DFT results

## CH<sub>3</sub>CH<sub>2</sub>OH* dissociation to CH<sub>2</sub>CH<sub>2</sub>OH* + H* on N(CH<sub>3</sub>)<sub>2</sub>/Mo(110) with 4.5 N(CH<sub>3</sub>)<sub>2</sub> species/nm², 1.12 nm² cell
harmonic transition-state theory on optB88-vdW//rev-vdW-DF2 results
remark: the same calculation in rev-vdW-DF2 missed its lab check on clean surfaces' barriers; the layer rearranges into a higher form than its reference, and a lower one may exist
log10 of the forward rate constant in s⁻¹ (200 °C): 2.9
log10 of the forward rate constant in s⁻¹ (300 °C): 4.6
log10 of the forward rate constant in s⁻¹ (400 °C): 5.8
log10 of the backward rate constant in s⁻¹ (300 °C, per site at unit coverages): 4.7
log10 of the reaction probability per collision from the gas (300 °C, if the layer doesn't block it): -7.5

## the reaction Rh(CO)* → Rh* + CO* on Rh(100)
harmonic transition-state theory on rev-vdW-DF2 results
remark: this method missed its lab check on barriers
log10 of the forward rate constant in s⁻¹ (200 °C): 10.5
log10 of the forward rate constant in s⁻¹ (300 °C): 11.0
log10 of the forward rate constant in s⁻¹ (400 °C): 11.3
log10 of the backward rate constant in s⁻¹ (300 °C, per site at unit coverages): 9.7

## the reaction CH2* + O* → CH* + OH* on Ir(100)
harmonic transition-state theory on RPBE//rev-vdW-DF2 results
remark: a lower minimum lies just before the saddle
log10 of the forward rate constant in s⁻¹ (200 °C, per site at unit coverages): 7.5
log10 of the forward rate constant in s⁻¹ (300 °C, per site at unit coverages): 8.4
log10 of the forward rate constant in s⁻¹ (400 °C, per site at unit coverages): 9.0

## the reaction Ru(CH3)Cp(CO)2* → RuCp(CO)2* + CH3* on Ru(0001) precovered with 7.5 CO per nm², 1.59 nm² cell
harmonic transition-state theory on RPBE//rev-vdW-DF2 results
remark: may be too fast, as any rise to the separated fragments isn't counted; the reactant is unbound in this method, so this means little
log10 of the forward rate constant in s⁻¹ (200 °C): 8.8
log10 of the forward rate constant in s⁻¹ (300 °C): 9.6
log10 of the forward rate constant in s⁻¹ (400 °C): 10.1